First-principles data

formula; system; method; remark; singlet energy relative to the triplet (without ZPE) [eV]
gaseous TaBr2⁺; triplet, cation of: tantalum dibromide; r2SCAN-D4//ωB97X-D3(BJ); the singlet is spin-contaminated, so the true gap is probably about twice this; 0.19
gaseous RhO(OH)2⁺; triplet, cation of: dihydroxooxorhodium; PBE0-D3(BJ)//ωB97X-D3(BJ); "the singlet is spin-contaminated, so the true gap is probably about twice this; a ground state's spin is unsure"; 0.04
gaseous W(O)Me⁻; triplet, anion of: methyloxotungsten; r2SCAN-D4//ωB97X-D3(BJ); the singlet is spin-contaminated, so the true gap is probably about twice this; 0.03
gaseous RhBr; name: rhodium monobromide; PBE0-D3(BJ)//ωB97X-D3(BJ); the singlet is spin-contaminated, so the true gap is probably about twice this; 0.32